First-principles data

NaVO₃ (space group Pc, No. 7); r2SCAN meta-GGA; mass density 3.58 g/cm³; formation energy ΔE_cp relative to the most competing phases 65 meV atom⁻¹; E_coh 5.29 eV per atom [expt.: NaVO3 (β, metamunirite, Pnma): density 2.877 g/cm³ (synthetic, specific gravity)]